First-principles data

When Ca2Ni4CuGe3 (P-4m2, no. 115) is calculated with r2SCAN meta-GGA, the Ni 3d PDOS per atom integrated over occupied states is 8.9, the occupied Ni 3d band center relative to the Fermi level is -1.96 eV, the Cu 3d PDOS per atom integrated over occupied states is 9.8, the occupied Cu 3d band center relative to the Fermi level is -2.99 eV, the Ge 4s PDOS per atom integrated over occupied states is 1.6 and the occupied Ge 4s band center relative to the Fermi level is -9.07 eV. When ordered K0.2Na0.8Br (C2/m, no. 12) is calculated with r²SCAN+rVV10, the K 3p PDOS per atom integrated over occupied states is 6.0, the centre of gravity of the occupied K 3p states with respect to the top of the valence band is -11.41 eV, the Br 4p PDOS per atom integrated over occupied states is 5.7 and the centre of gravity of the occupied Br 4p states with respect to the top of the valence band is -0.81 eV. When BaPd2Ag3 (P6/mmm, no. 191) is calculated with r2SCAN meta-GGA, the Ba 5p PDOS per atom integrated over occupied states is 6.0, the occupied Ba 5p band center relative to the Fermi level is -13.54 eV, the Pd 4d PDOS per atom integrated over occupied states is 9.6, the occupied Pd 4d band center relative to the Fermi level is -2.16 eV, the Ag 4d PDOS per atom integrated over occupied states is 9.9 and the occupied Ag 4d band center relative to the Fermi level is -4.75 eV. We ran r2SCAN meta-GGA on La2AlSi2 (Pbam, no. 55) and found that its Si 3p PDOS per atom integrated over occupied states is 2.8 and its occupied Si 3p band center relative to the Fermi level is -2.97 eV. When BaAc2Mn2O7 (I4/mmm, no. 139) is calculated with r²SCAN+U, the Ba 5p PDOS per atom integrated over occupied states is 5.9, the occupied Ba 5p band center relative to the Fermi level is -12.10 eV, the Mn 3d PDOS per atom integrated over occupied states is 4.9, the occupied Mn 3d band center relative to the Fermi level is -4.35 eV, the Ac 6d PDOS per atom integrated over occupied states is 1.1 and the occupied Ac 6d band center relative to the Fermi level is -4.04 eV. When MnPd4Au4 (I4/mmm, no. 139) is calculated with r2SCAN meta-GGA, the Mn 3d PDOS per atom integrated over occupied states is 5.4, the occupied Mn 3d band center relative to the Fermi level is -3.27 eV, the Pd 4d PDOS per atom integrated over occupied states is 9.4, the occupied Pd 4d band center relative to the Fermi level is -2.23 eV, the Au 5d PDOS per atom integrated over occupied states is 9.7 and the occupied Au 5d band center relative to the Fermi level is -4.37 eV. When Ca2In5Bi5 (C2/m, no. 12) is calculated with r²SCAN+rVV10, the In 5s PDOS per atom integrated over occupied states is 1.4, the occupied In 5s band center relative to the Fermi level is -4.94 eV, the In 5p PDOS per atom integrated over occupied states is 1.9, the Bi 6s PDOS per atom integrated over occupied states is 1.8, the occupied Bi 6s band center relative to the Fermi level is -10.67 eV and the Bi 6p PDOS per atom integrated over occupied states is 3.3. When Tl2Pb2US6 (C2/m, no. 12) is calculated with r²SCAN+rVV10, the Tl 6s PDOS per atom integrated over occupied states is 1.9, the centre of gravity of the occupied Tl 6s states with respect to the top of the valence band is -3.68 eV, the Tl 6p PDOS per atom integrated over occupied states is 0.9, the Pb 6s PDOS per atom integrated over occupied states is 1.9, the centre of gravity of the occupied Pb 6s states with respect to the top of the valence band is -6.23 eV and the Pb 6p PDOS per atom integrated over occupied states is 1.5. When Ba6Pd2Ag (P-31m, no. 162) is calculated with r2SCAN meta-GGA, the Ba 5p PDOS per atom integrated over occupied states is 6.0, the occupied Ba 5p band center relative to the Fermi level is -14.43 eV, the Pd 4d PDOS per atom integrated over occupied states is 9.7, the occupied Pd 4d band center relative to the Fermi level is -2.94 eV, the Ag 4d PDOS per atom integrated over occupied states is 9.9 and the occupied Ag 4d band center relative to the Fermi level is -5.00 eV. When BaCa2Ga2Ge2 (Immm) is calculated with r2SCAN meta-GGA, the Ba 5p PDOS per atom integrated over occupied states is 5.9, the occupied Ba 5p band center relative to the Fermi level is -13.37 eV, the Ga 4s PDOS per atom integrated over occupied states is 1.2, the occupied Ga 4s band center relative to the Fermi level is -6.54 eV, the Ga 4p PDOS per atom integrated over occupied states is 2.6 and the occupied Ga 4p band center relative to the Fermi level is -2.66 eV. We ran r2SCAN meta-GGA on NiRh5Se8 (F-43m, no. 216) and found that its Ni 3d PDOS per atom integrated over occupied states is 8.8, its occupied Ni 3d band center relative to the Fermi level is -1.64 eV, its Rh 4d PDOS per atom integrated over occupied states is 8.0, its occupied Rh 4d band center relative to the Fermi level is -2.73 eV, its Se 4p PDOS per atom integrated over occupied states is 4.3 and its occupied Se 4p band center relative to the Fermi level is -4.11 eV. When NiAg2Au8 (C2/m, no. 12) is calculated with r2SCAN meta-GGA, the Ni 3d PDOS per atom integrated over occupied states is 9.0, the occupied Ni 3d band center relative to the Fermi level is -0.96 eV, the Ag 4d PDOS per atom integrated over occupied states is 9.9, the occupied Ag 4d band center relative to the Fermi level is -4.62 eV, the Au 5d PDOS per atom integrated over occupied states is 9.8 and the occupied Au 5d band center relative to the Fermi level is -4.37 eV. We ran r²SCAN+rVV10 on C8H9NO4S (P-1) and found that its N 2p PDOS per atom integrated over occupied states is 3.9, its centre of gravity of the occupied N 2p states with respect to the top of the valence band is -5.59 eV, its S 3p PDOS per atom integrated over occupied states is 1.5 and its centre of gravity of the occupied S 3p states with respect to the top of the valence band is -7.25 eV. We ran r²SCAN+rVV10 on CaLa3Bi2 (P-4m2) and found that its La 5d PDOS per atom integrated over occupied states is 2.3, its occupied La 5d band center relative to the Fermi level is -1.54 eV, its La 4f PDOS per atom integrated over occupied states is 0.1, its occupied La 4f band center relative to the Fermi level is -1.38 eV, its Bi 6s PDOS per atom integrated over occupied states is 1.6 and its occupied Bi 6s band center relative to the Fermi level is -10.93 eV. When CdHCl (P21/c) is calculated with r2SCAN meta-GGA, the Cd 4d PDOS per atom integrated over occupied states is 10, the centre of gravity of the occupied Cd 4d states with respect to the top of the valence band is -7.73 eV, the H 1s PDOS per atom integrated over occupied states is 1.0, the centre of gravity of the occupied H 1s states with respect to the top of the valence band is -5.53 eV, the Cl 3p PDOS per atom integrated over occupied states is 5.7 and the centre of gravity of the occupied Cl 3p states with respect to the top of the valence band is -3.20 eV. We ran r2SCAN meta-GGA on YPdSn2 (P4/nmm, no. 129) and found that its Sn 5p PDOS per atom integrated over occupied states is 2.7 and its occupied Sn 5p band center relative to the Fermi level is -2.52 eV. We ran r²SCAN+rVV10 on SnSbF5 (Pbcm, no. 57) and found that its Sb 5p PDOS per atom integrated over occupied states is 1.2, its centre of gravity of the occupied Sb 5p states with respect to the top of the valence band is -4.18 eV, its F 2p PDOS per atom integrated over occupied states is 5.6 and its centre of gravity of the occupied F 2p states with respect to the top of the valence band is -3.92 eV. We ran r²SCAN+U on Bi2CoPtO8 (Cmmm, no. 65) and found that its Bi 6s PDOS per atom integrated over occupied states is 1.1, its occupied Bi 6s band center relative to the Fermi level is -9.89 eV, its Bi 6p PDOS per atom integrated over occupied states is 1.1, its occupied Bi 6p band center relative to the Fermi level is -5.21 eV, its Co 3d PDOS per atom integrated over occupied states is 7.1 and its occupied Co 3d band center relative to the Fermi level is -2.90 eV. When Pt2IrTe6 (P-31m, no. 162) is calculated with r²SCAN+rVV10, the Te 5p PDOS per atom integrated over occupied states is 4.1 and the occupied Te 5p band center relative to the Fermi level is -3.68 eV. When Ta2Ru6C (Fm-3m) is calculated with r2SCAN meta-GGA, the Ta 5d PDOS per atom integrated over occupied states is 3.7, the occupied Ta 5d band center relative to the Fermi level is -2.83 eV, the Ru 4d PDOS per atom integrated over occupied states is 7.1, the occupied Ru 4d band center relative to the Fermi level is -2.75 eV, the C 2p PDOS per atom integrated over occupied states is 3.1 and the occupied C 2p band center relative to the Fermi level is -6.07 eV. We ran r2SCAN meta-GGA on Sr5AuIn4 (P4/mmm, no. 123) and found that its Au 5d PDOS per atom integrated over occupied states is 9.9, its occupied Au 5d band center relative to the Fermi level is -4.33 eV, its In 5s PDOS per atom integrated over occupied states is 1.6, its occupied In 5s band center relative to the Fermi level is -5.16 eV, its In 5p PDOS per atom integrated over occupied states is 2.7 and its occupied In 5p band center relative to the Fermi level is -1.21 eV. We ran r2SCAN meta-GGA on K4NaCu3F12 (Im-3m, no. 229) and found that its K 3p PDOS per atom integrated over occupied states is 6.0, its centre of gravity of the occupied K 3p states with respect to the top of the valence band is -11.66 eV, its Cu 3d PDOS per atom integrated over occupied states is 9.0, its centre of gravity of the occupied Cu 3d states with respect to the top of the valence band is -2.98 eV, its F 2p PDOS per atom integrated over occupied states is 5.7 and its centre of gravity of the occupied F 2p states with respect to the top of the valence band is -3.68 eV. We ran r2SCAN meta-GGA on CuCrHfS4 (Imma, no. 74) and found that its Cu 3d PDOS per atom integrated over occupied states is 9.7, its centre of gravity of the occupied Cu 3d states with respect to the top of the valence band is -1.82 eV, its Cr 3d PDOS per atom integrated over occupied states is 4.7, its centre of gravity of the occupied Cr 3d states with respect to the top of the valence band is -2.59 eV, its Hf 5d PDOS per atom integrated over occupied states is 2.6 and its S 3p PDOS per atom integrated over occupied states is 4.7. We ran r2SCAN meta-GGA on Ca2O(SO4) (C2/m, no. 12) and found that its S 3p PDOS per atom integrated over occupied states is 1.2, its centre of gravity of the occupied S 3p states with respect to the top of the valence band is -7.80 eV, its O 2p PDOS per atom integrated over occupied states is 5.1 and its centre of gravity of the occupied O 2p states with respect to the top of the valence band is -3.72 eV. We ran r2SCAN meta-GGA on ZrRu2RhB (P4/mmm, no. 123) and found that its Zr 4d PDOS per atom integrated over occupied states is 2.7, its occupied Zr 4d band center relative to the Fermi level is -2.72 eV, its Ru 4d PDOS per atom integrated over occupied states is 7.3, its occupied Ru 4d band center relative to the Fermi level is -2.66 eV, its Rh 4d PDOS per atom integrated over occupied states is 8.2 and its occupied Rh 4d band center relative to the Fermi level is -3.31 eV. We ran r²SCAN+rVV10 on Ba2Y2Bi2S (I4/mmm, no. 139) and found that its Ba 5p PDOS per atom integrated over occupied states is 6.0, its occupied Ba 5p band center relative to the Fermi level is -14.82 eV, its Y 4d PDOS per atom integrated over occupied states is 2.2, its Bi 6s PDOS per atom integrated over occupied states is 1.7, its occupied Bi 6s band center relative to the Fermi level is -11.17 eV and its Bi 6p PDOS per atom integrated over occupied states is 4.4. When Mn2Co5Ga3 (R-3m, no. 166) is calculated with r2SCAN meta-GGA, the Mn 3d PDOS per atom integrated over occupied states is 5.7, the occupied Mn 3d band center relative to the Fermi level is -2.35 eV, the Co 3d PDOS per atom integrated over occupied states is 7.9, the occupied Co 3d band center relative to the Fermi level is -1.81 eV, the Ga 4s PDOS per atom integrated over occupied states is 1.2 and the occupied Ga 4s band center relative to the Fermi level is -7.57 eV. When ScCo6Si6 (P6/mmm, no. 191) is calculated with r2SCAN meta-GGA, the Sc 3d PDOS per atom integrated over occupied states is 2.1, the occupied Sc 3d band center relative to the Fermi level is -3.20 eV, the Co 3d PDOS per atom integrated over occupied states is 8.0, the occupied Co 3d band center relative to the Fermi level is -2.13 eV, the Si 3p PDOS per atom integrated over occupied states is 2.9 and the occupied Si 3p band center relative to the Fermi level is -4.56 eV. We ran r2SCAN meta-GGA on La2Ni3Ga (P6_3/mmc, no. 194) and found that its Ga 4s PDOS per atom integrated over occupied states is 1.3, its occupied Ga 4s band center relative to the Fermi level is -6.47 eV, its Ga 4p PDOS per atom integrated over occupied states is 2.3 and its occupied Ga 4p band center relative to the Fermi level is -2.07 eV. When BaAuAl3 (I4mm) is calculated with r2SCAN meta-GGA, the Ba 5p PDOS per atom integrated over occupied states is 5.9, the occupied Ba 5p band center relative to the Fermi level is -13.21 eV, the Au 5d PDOS per atom integrated over occupied states is 9.6, the occupied Au 5d band center relative to the Fermi level is -5.24 eV, the Al 3p PDOS per atom integrated over occupied states is 2.4 and the occupied Al 3p band center relative to the Fermi level is -2.76 eV. When TiNiZnIn (F-43m, no. 216) is calculated with r2SCAN meta-GGA, the Ti 3d PDOS per atom integrated over occupied states is 3.1, the occupied Ti 3d band center relative to the Fermi level is -2.12 eV, the Ni 3d PDOS per atom integrated over occupied states is 8.9, the occupied Ni 3d band center relative to the Fermi level is -2.22 eV, the Zn 3d PDOS per atom integrated over occupied states is 9.9 and the occupied Zn 3d band center relative to the Fermi level is -8.26 eV. When Ti2GeH (I4/mcm, no. 140) is calculated with r2SCAN meta-GGA, the H 1s PDOS per atom integrated over occupied states is 1.2 and the occupied H 1s band center relative to the Fermi level is -6.41 eV.